Calculated properties

Task: estimate the PBEsol result for W self-diffusion along the Σ5 (310)[001] symmetric tilt grain boundary in bcc W (remark: the same calculation in r2SCAN missed its lab check).
Answer: vacancy migration barrier along [001] (W vacancy) 1.59 eV, vacancy migration barrier along [1-30] (W vacancy) 1.77 eV, self-interstitial migration barrier along [001] (W) 0.14 eV and self-interstitial migration barrier along [1-30] (W) 0.84 eV